Calculations on Al4Pb (I4/m) with LDA (remark: without LO-TO splitting) yield a highest zone-center phonon of 259 cm⁻¹.
With r2SCAN, we obtain for rhombohedral Mg5SSeTe3 (R3m, rhombohedral) (remark: without LO-TO splitting) a highest zone-center phonon of 371 cm⁻¹.
Calculations on tetragonal WGe2 (I4/mmm, tetragonal) (under uniaxial strain of -1% in the [110] direction) with HSE06 (remark: without LO-TO splitting) yield a highest zone-center phonon of 283 cm⁻¹.
With r2SCAN, we obtain for Au3Cu (I4/mmm) (remark: without LO-TO splitting) a highest zone-center phonon of 155 cm⁻¹.
Calculations on Pt2NiRu5 (I4/mmm) (on the lattice of Co2NiRu5) with r2SCAN (remark: without LO-TO splitting) yield a highest zone-center phonon of 278 cm⁻¹.
With PET-OMat-S (machine-learned potential), we obtain for monoclinic NaAlS2 (C2, monoclinic) (remark: without LO-TO splitting) a highest zone-center phonon of 510 cm⁻¹.
Calculations on CaSnN2O8 (C2/m) with PBEsol (remark: without LO-TO splitting) yield a highest zone-center phonon of 1158 cm⁻¹.
With PET-MAD-S 1.6 (machine-learned potential), we obtain for monoclinic InGa3As2SbP (Pm, monoclinic) (remark: without LO-TO splitting) a highest zone-center phonon of 316 cm⁻¹.